Simulation summary

O atoms randomly occupying interstitial sites in Co-Al compound CoAl (Pm-3m, no. 221) (c = 11.8/100 per lattice site, FM starting guess) was studied in PBEsol (remark: the interstitials may not be on their most stable site; not fully relaxed), where its density equals 6.01 g/cm³ and its volume change relative to the perfect crystal with the same number of lattice sites (uncertainty at least 0.5 percentage points) equals 10.5 %.
Random substitution of tantalum by niobium in Ta (Im-3m, no. 229) (c = 25.0/100 per lattice site) was studied in PBEsol, where its density equals 15.0 g/cm³ and its volume change relative to the perfect crystal with the same number of lattice sites (uncertainty at least 0.5 percentage points) equals 0.3 %.
Within PBEsol, random substitution of tungsten by argon in W (Im-3m, no. 229) (c = 6.0/100 per lattice site) is found to have a density of 18.5 g/cm³ and a volume change relative to the perfect crystal with the same number of lattice sites (uncertainty at least 0.5 percentage points) of 1.2 %.
P42/nmc tetragonal Hf0.5Zr0.5O2, Pr on 12.5% of cation sites, compensating O vacancies on 3.12% of O sites (fully relaxed, single Hf14Zr14Pr4O62 SQS) was studied in r2SCAN+rVV10 (remark: the tetragonal cell is distorted, and is tetragonal only on average), where its density equals 8.090 g/cm³ and its effective polar-mode frequency equals 225 cm-1.
La-Mo co-doped m-ZrO2 (P21/c), 12.5 cat% La and 6.25 cat% Mo (fully relaxed, single Zr26La4Mo2O64 SQS) was studied in r2SCAN+rVV10 (remark: the monoclinic phase is strongly distorted), where its density equals 5.868 g/cm³ and its effective polar-mode frequency equals 257 cm-1.
Within PBEsol, site-exchange disorder in cobalt silicide Co2Si (Pnma, no. 62) (degree of long-range order 0.51 on a scale from 0 (random) to 1 (ordered), ferromagnetic initial guess) (remark: a cell changed shape, which a film might not allow) is found to have a density of 7.74 g/cm³ and a volume change relative to the perfect crystal with the same number of lattice sites (uncertainty at least 0.5 percentage points) of 2.1 %.
P42/nmc tetragonal ZrO2 containing 3.12% strontium and 6.25% niobium on the metal sites (fully relaxed, single Zr29Nb2SrO64 SQS) was studied in r2SCAN+rVV10, where its density equals 6.060 g/cm³ and its effective polar-mode frequency equals 225 cm-1.
solid La(C13H28N3)(C5H5)2 (C13H28N3 has SMILES CC(C)N=C([N-]C(C)C)N(C(C)C)C(C)C) (molecular crystal, space group P21/c, 4 formula units per primitive cell, hypothetical packing copied from the Y analogue) was studied in rev-vdW-DF2, where its density equals 1.415 g/cm³ and its lattice repeat distance along the unique axis equals 30.249 Å.
a-Ru45Si30N25 (generated by melt quenching) was studied in PBEsol (remark: its elements have begun to separate, so it may depend on the cell's size; not fully relaxed; a learned potential made the glass), where its density equals 7.68 g/cm³.
Randomly placed interstitial O atoms in Ni3Al (Pm-3m) (5.8 per 100 lattice sites, begun with parallel moments) was studied in PBEsol, where its density equals 7.54 g/cm³ and its volume change relative to the perfect crystal with the same number of lattice sites (uncertainty at least 0.5 percentage points) equals 4.6 %.
Within PBEsol, C atoms randomly occupying interstitial sites in cobalt silicide CoSi (P213, no. 198) (c = 6.2/100 per lattice site, FM starting guess) (remark: the interstitials may not be on their most stable site; a cell changed shape, which a film might not allow; not fully relaxed) is found to have a density of 6.61 g/cm³ and a volume change relative to the perfect crystal with the same number of lattice sites (uncertainty at least 0.5 percentage points) of 5.4 %.
Within r2SCAN+rVV10, polar orthorhombic ZrO2 (space group Pca2_1) with 6.25% of the cations replaced by Ge and 6.25% by Ti (fully relaxed, single Zr28Ge2Ti2O64 SQS) (remark: the polar phase is strongly distorted) is found to have a density of 5.860 g/cm³ and an effective polar-mode frequency of 258 cm-1.
polar orthorhombic ZrO2 (space group Pca2_1) with 6.25% of the cations replaced by Sr and 12.5% by Ta (fully relaxed, single Zr26Ta4Sr2O64 SQS) was studied in r2SCAN+rVV10, where its density equals 6.503 g/cm³ and its effective polar-mode frequency equals 280 cm-1.
Within r2SCAN+rVV10, Hf0.5Zr0.5O2 (polar orthorhombic, Pca2_1) co-doped with Gd on 6.25% and Si on 3.12% of cation sites, with charge-compensating vacancies on 1.56% of the O sublattice (fully relaxed, single Zr15Hf14Gd2SiO63 SQS) is found to have a density of 7.991 g/cm³ and an effective polar-mode frequency of 290 cm-1.
Within PBEsol, random substitution of aluminum by chlorine in Cu-Al compound CuAl2 (I4/mcm, no. 140) (6.2 defects per 100 lattice sites, i.e. 9% of the Al sublattice) (remark: the lattice partly rebuilt itself on relaxing) is found to have a density of 4.36 g/cm³ and a volume change relative to the perfect crystal with the same number of lattice sites (uncertainty at least 0.5 percentage points) of 4.3 %.
solid Fe(C9H10BN6)2 (C9H10BN6 has SMILES c1cnn([BH-](n2cccn2)n2cccn2)c1) (molecular crystal, space group P42/ncm, 4 formula units per primitive cell) was studied in rev-vdW-DF2, where its density equals 1.525 g/cm³, its lattice constant a equals 16.888 Å, its lattice constant c equals 7.358 Å and its wavenumber of the lowest-lying optical phonon at the Brillouin zone center equals 7 cm-1.
P42/nmc tetragonal Hf0.5Zr0.5O2, Ho on 12.5% of cation sites, compensating O vacancies on 3.12% of O sites (fully relaxed, single Hf14Zr14Ho4O62 SQS) was studied in r2SCAN+rVV10, where its density equals 8.380 g/cm³ and its effective polar-mode frequency equals 240 cm-1.
La-Mo co-doped m-Hf0.5Zr0.5O2 (P21/c), 12.5 cat% La and 6.25 cat% Mo (fully relaxed, single Hf13Zr13La4Mo2O64 SQS) was studied in r2SCAN+rVV10 (remark: the monoclinic phase is strongly distorted), where its density equals 7.524 g/cm³ and its effective polar-mode frequency equals 241 cm-1.
Within PBEsol, random substitution of aluminum by rhodium in Al (Fm-3m, no. 225) (c = 2.9/100 per lattice site) is found to have a density of 3.04 g/cm³ and a volume change relative to the perfect crystal with the same number of lattice sites (uncertainty at least 0.5 percentage points) of -1.6 %.
solid Ga2(C6H15OSi)4H2 (C6H15OSi has SMILES CC(C)(C)[Si](C)(C)[O-]) (molecular crystal, space group Pbcn, 4 formula units per primitive cell, hypothetical packing copied from the Al analogue) was studied in rev-vdW-DF2, where its density equals 1.224 g/cm³, its lattice constant along the shortest cell axis equals 10.313 Å, its middle lattice constant equals 15.901 Å and its largest lattice constant equals 22.061 Å.
Within r2SCAN+rVV10, tetragonal (P42/nmc) ZrO2 with Al on 12.5% of the cation sites and compensating vacancies on 3.12% of the O sites (clamped to the polar phase's (111) plane at 0% biaxial strain, in its own lowest orientation, one quasi-random Zr28Al4O62 cell) (remark: the tetragonal cell is distorted, and is tetragonal only on average) is found to have a density of 5.693 g/cm³ and an effective polar-mode frequency of 278 cm-1.
Site-exchange disorder in Os-Al compound OsAl (Pm-3m, no. 221) (degree of long-range order 0.00 on a scale from 0 (random) to 1 (ordered), ferromagnetic initial guess) was studied in PBEsol (remark: the lattice partly rebuilt itself on relaxing; a cell changed shape, which a film might not allow; relaxed without spin), where its density equals 12.7 g/cm³ and its volume change relative to the perfect crystal with the same number of lattice sites (uncertainty at least 0.5 percentage points) equals 5.6 %.
Within rev-vdW-DF2, solid Gd(bipy)(C6H9O2)3 (C6H9O2 has SMILES CCC(=O)C=C(C)[O-]) (hypothetical molecular crystal isostructural with its erbium counterpart, space group P21/c, 4 formula units per primitive cell) is found to have a density of 1.588 g/cm³ and a lattice repeat distance along the unique axis of 23.071 Å.
Within r2SCAN+rVV10, Se-substituted polar orthorhombic Hf0.5Zr0.5O2 (Pca2_1) with Se on 1.56% of the anion sites (fully relaxed, single Hf16Zr16O63Se SQS) is found to have a density of 8.257 g/cm³ and an effective polar-mode frequency of 303 cm-1.